## MoO2Cl2 + H2S → MoO(OH)(SH)Cl2 (addition, gas phase)
PBE0-D3(BJ)//ωB97X-D3(BJ) results
remark: not checked against measurements
reaction enthalpy at 298 K: 10.5 kJ/mol

## AlH(CH3)2 adsorbate on the IrAl(110) slab with mixed Al–Ir termination and a pre-existing adlayer of 2.9 CH2CHCH2 units per nm², 1.02 nm² surface supercell
optB88-vdW//rev-vdW-DF2 results
remark: the same calculation in rev-vdW-DF2 missed its lab check on clean surfaces; a bond is so stretched that an adsorbate may be little more than its pieces; it may split as it lands
change in adsorption energy from the clean surface (positive if weaker): -0.03 eV

## Y2O3(111) (bixbyite, hydroxylated, bridging OH: 3.1 nm⁻²), F atom (in C5HF6O2; bonded to C; one of 6 alike) of reacted hexafluoroacetylacetone (enol) (split into C5HF6O2 (on Y) and H (on O)), coverage 0.52 × 10¹⁴ cm⁻²
r²SCAN ΔSCF on r²SCAN+rVV10 geometries results
remark: its lab check passed, but had no case like this; other products may be lower
core-level F 1s binding energy (from the vacuum level of the adsorbate-free surface, calibrated to one measured line): 692.93 eV

## a regular Si-Si bond with added N near the interface of Si4O5N2 on Si(001), 0.1 Å into the amorphous Si4O5N2 from interface 2
DFT-r2SCAN results
remark: one site in one model; a lower state of another sort isn't counted; not checked against measurements
passivation reaction energy (negative if exothermic) exchanging atoms with N2 molecules (Fermi level at mid-gap of Si): -0.98 eV
passivation reaction energy (negative if exothermic) from NH3, releasing 3/2 H2 (Fermi level at mid-gap of Si): 0.01 eV

## nitrided SiO2/4H-SiC(11-20), Si atom (bonded to 1 O at 1.64 Å, 2 N at 1.76 to 1.77 Å and 1 C at 1.85 Å; 3.5 Å from the defect's centre; 0.8 Å into the 4H-SiC from the interface) at interstitial H (charge -1; 3.8 Å into the 4H-SiC from the interface) in a stack
r²SCAN ΔSCF on HSE06 geometries results
remark: atoms' shifts narrowly missed their lab check; one small model of the interface; the frozen core made Si's shifts 12% too large in test molecules
core-level Si 2p binding-energy shift (relative to the mean line inside the 4H-SiC without the defect): 0.72 eV

## polar orthorhombic (Pca21) ZrO2 with Al on 12.5% of the cation sites and compensating vacancies on 3.12% of the O sites, with the dopants filling adjacent cation planes in turn, normal to the polar phase's c axis, stress-free, Zr28Al4O62 cell, single domain, axis 1 the long one and 3 along the polarization as counted from fluorite
DFT-r2SCAN results
remark: not checked against measurements; the polar phase is strongly distorted
piezoelectric constant d33,f of a clamped film (along c): -3.23 pm/V

## β-Si3N4(0001) with 6.0 NH2/nm² and 6.0 NH/nm², band of the antisymmetric N-H stretch of hydrogen-bonded NH2 bonded to Si (one mode per cell) at the reacting site after the step N-H* + N-Hf(NH2)3* → (N)2Hf(NH2)2* + NH3 (earlier: HfCl4 binds at N-H and loses Cl as HCl, then NH3 replaces the grafted group's Cl with NH2, releasing HCl (three times)), 1.5 nm² supercell
r²SCAN+rVV10 results
remark: such values missed their lab check in r2SCAN+rVV10; the product may have lower forms; rough for a hydrogen-bonded group
anharmonic wavenumber (Morse estimate): 3347 cm-1

## cubic gallium(III) antimonide, V_Sb, total spin moment of 0 μB in the +1 charge state and 1 μB in the 0 charge state
HISS results
remark: one charge is never the lowest (negative U)
mass-weighted displacement ΔQ between the charge states (+1/0): 6.08 amu^½ Å
largest displacement of an atom between the charge states (+1/0): 0.65 Å

## gold (Fm-3m), freestanding (111) thin film (t = 0.71 nm), 3 layers of atoms, upper face decorated with ordered fluorine adatoms (6.8 nm⁻²), J ∥ [10-1], T = 300 K, decomposed by projected weight in spheres around the atoms
DFT-r2SCAN results
share of the ballistic conductance (on the adsorbed F): 6.0 %
share of the ballistic conductance (layer 1 from the top): 28.0 %
share of the ballistic conductance (layer 2 from the top): 31.6 %
share of the ballistic conductance (layer 3 from the top): 34.4 %

## aqueous-phase Si–N bond breaking by H3PO4 in silicon nitride modeled by the Si(NH2)3-NH2 cluster, with 4 extra explicit water molecules and 1 M etchant, via an associative route
ωB97M-V/SMD//B3LYP-D4 results
remark: this method missed its lab check
electronic energy of the product complex relative to the separated reactants: -218.8 kJ/mol

## the aqueous cleavage of the Sn-O bond of Sn(CH3)2(OH)-OSn(OH)2CH3 (a cluster model of a tin-oxo resist) by F⁻, 3 further explicit waters, etchant at 1 mol/L, a path on which the metal first binds the new group
PBE0-D3(BJ)/SMD//B3LYP-D4 results
remark: this method missed its lab check; includes the metal's uptake of water; the metal may hold too few waters; forms with a further bridge, which can be much lower, were left out
Gibbs energy of the reactant complex relative to the separated reactants (25 °C): 16.0 kJ/mol
Gibbs energy of the first transition state relative to the separated reactants (Sn-F forms and Sn-O breaks, 25 °C): 22.5 kJ/mol
Gibbs energy of the intermediate relative to the separated reactants (with the bond whole and a new group other than water on the metal, 25 °C): 2.4 kJ/mol
Gibbs energy of the product complex relative to the separated reactants (25 °C): 17.3 kJ/mol

## aqueous reaction Si(NHSiH3)F2-NHSiH3 + H2PO4⁻ (Si–N scission, SiN_x cluster model), explicit solvation by 3 further H2O, 1 mol dm⁻³ etchant, associative mechanism as an alternative to the lowest route found
PBE0-D3(BJ)/SMD//B3LYP-D4 results
remark: this method missed its lab check; ωB97M-V's Si-N barriers are far below those from measured etch rates
Gibbs energy barrier at 25 °C (largest rise from the reactants or any minimum reached first): 43.3 kJ/mol

## pristine TiN (100) facet, C atom (in C3H7O; bonded to H, O and 2 C) of the adsorbed product of the step Ti(OiPr)4 → Ti(OiPr)3* + OiPr*, coverage 0.86 × 10¹⁴ cm⁻²
r²SCAN+rVV10 results
remark: not fully relaxed in its magnetic state; the product may have lower forms
bond length C-H: 1.11 Å
bond length C-O: 1.39 Å
bond length C-C: 1.53 Å
height above the adsorbate-free surface's top heavy atom: 3.0 Å

## the reaction Rh(acac)(CO)2* → Rh(CH3C(O)CHC(CH2)O)(CO)2* + H* on Rh(111) precovered with 7.6 CO per nm², 1.57 nm² cell, acac: acetylacetonate
RPBE//rev-vdW-DF2 results
remark: the barrier may be far too high, as the path may not begin at the reactant's lowest pose; the reactant is unbound in this method, so this means little
activation barrier from the adsorbed reactant: 2.41 eV

## AbA BcB CaC BcB stacked WSe2 multilayer (layer number N = 4), stacking listed bottom to top, anions in uppercase
rev-vdW-DF2 results
remark: not checked against measurements; sensitive to the choice of valence shells
interlayer binding energy (per interface): 22.45 meV/Å²

## hafnium zirconate (Pc), W_Hf–La_Zr, polar orthorhombic phase, Hf and Zr in alternate (001) planes, charge -3, spin 1, about C1 symmetry, nucleus: O with 1 Hf at 2.02 Å, 1 W at 2.10 Å and 1 La at 2.40 Å, 2.1 Å from the atom with the most spin
r²SCAN on HSE06 geometries results
remark: the sign means little, as η is near 1
quadrupole coupling eQVzz/h of ¹⁷O: -2.19 MHz

## interstitial Pd inside the layer in free-standing monolayer 2H-MoSe2
DFT-HSE06 results
remark: the same atoms are lower as another defect; such sites, shapes and spins missed their lab check
net spin moment (charge +2): 0.0 μB
distance from the Pd atom to its nearest neighbour, Se (charge +2): 2.38 Å
Bader charge of the Pd atom (charge +2): -0.15 e
net spin moment (charge +1): 1 μB
distance from the Pd atom to its nearest neighbour, Se (charge +1): 2.38 Å
Bader charge of the Pd atom (charge +1): -0.14 e

## protolytic elimination of CH4 from Al(CH3)(NH2)2 + NH3 to form Al(NH2)3 in the gas phase
ωB97X-D3(BJ) results
activation entropy at 298 K and 1 bar (from separated reactants, singlet path): -147.8 J/(mol K)
zero-point contribution to the activation enthalpy (from separated reactants, singlet path): -3.7 kJ/mol

## an O vacancy with added NH near the interface of amorphous HfO2 on amorphous SiO2, 1.2 Å into the amorphous HfO2 from interface 1
DFT-r2SCAN results
remark: one site in one model; this method missed its lab check
N-H bond length (charge state 0): 1.028 Å
harmonic N-H stretch wavenumber (charge state 0): 3371 cm-1
anharmonic N-H stretch wavenumber (charge state 0): 3229 cm-1
harmonic N-D stretch wavenumber (charge state 0): 2463 cm-1
anharmonic N-D stretch wavenumber (charge state 0): 2387 cm-1

## O diffusion along the Σ5 (001) twist grain boundary in bcc W
RPBE results
remark: the same calculation in r2SCAN missed its lab check
migration barrier of the interstitial O (along [310]): 0.86 eV
migration barrier of the interstitial O (along [-130]): 0.86 eV

## amorphous Ga-Zn oxide (Ga:Zn = 1:5), O atom (bonded to 1 Ga and 2 Zn; 3.38 Å from the defect) at interstitial H (charge +1; as a hydroxyl; nearest metals Zn at 2.3 Å, Zn at 2.4 Å, Zn at 2.4 Å, Ga at 2.6 Å and Zn at 3.1 Å)
HSE06 on r²SCAN geometries results
remark: such values missed their lab check; a learned potential made the glass; includes a lasting rearrangement of the glass
quadrupole coupling C_Q of ¹⁷O: 4.80 MHz

## AlP (F-43m) with Se on 1.56% of the P sites (3.8×10²⁰ cm⁻³), periodic array of neutral dopants, at the undoped r2SCAN lattice, no spin-orbit coupling
DFT-r2SCAN results
remark: not checked against measurements
Fermi level above the conduction band edge: 0.225 eV

## clean Ru(0001) surface, band of the symmetric C-H stretch of CH2 bonded to C and three Ru (one mode per cell) at the reacting site before the step ZnEt* → Zn* + Et* (earlier: ZnEt2 dissociates at its bond to Et), 1.0 nm² supercell
rev-vdW-DF2 results
remark: not checked against measurements
infrared intensity (per cell, field normal to the surface): 2.0 km/mol

## tantalum disilicide (P6_222), Os impurity, chemical-potential range limited by precipitation of the pure elements or by vacancies forming spontaneously, without other compounds as competing phases
DFT-r2SCAN results
remark: this method missed its lab check; this route is in doubt
equilibrium activation energy of diffusion by Ta vacancies, from its most stable site (Ta-rich): 9.01 eV
equilibrium activation energy of diffusion by Ta vacancies, from its most stable site (Si-rich): 7.63 eV